Simulation summary

| Formula | System | Functional | Remark | EA [eV] |
|---|---|---|---|---|
| PtSe₂ (platinum diselenide) | 2D form | SCAN | - | 4.22 |
| ordered WSe₁.₅Te₀.₅ | 2D form, biaxially strained in plane by -2% | r²SCAN+rVV10 | doubtful | 3.80 |
| SnSSe | 2D form | DFT-PBE | doubtful | 5.12 |
| GeBiSbTe₄ | 2D form, biaxially strained in plane by +1% | DFT-PBE | doubtful | 5.05 |
| MoTe₂ (molybdenum ditelluride) | 2D form | SCAN | - | 3.75 |
| TiVHfS₆ | 2D form | r²SCAN+rVV10 | - | 6.12 |
| WSSe | sheet | DFT (LDA) | doubtful | 4.22 |
| BiAsTa₂O₄S₄ | 2D form | WC | doubtful | 4.07 |
| MgBr₂ (magnesium bromide) | 2D form | PBE+D3(BJ) | - | 2.65 |
| GeBi₂SeTe₃ | 2D form | HSE06@PBE | doubtful: the step to a band edge, which was taken from another method's bands, may not hold here | 4.00 |
| BiSbTe3 | sheet | DFT-PBE | - | 4.29 |
| SrBrI | 2D form | DFT-PBE | doubtful | 2.25 |
| ordered InTe₀.₅Se₀.₂₅S₀.₂₅ | 2D form | DFT (LDA) | doubtful | 4.66 |
| Bi₃InSe₃Te₃ | 2D form | DFT-r2SCAN | doubtful | 4.91 |
| In₃Ga₃S₂Se₄ | 2D form | PBE+D4 | doubtful | 4.15 |
| ZnCl₂ (zinc chloride) | 2D form | PBE+U | - | 3.42 |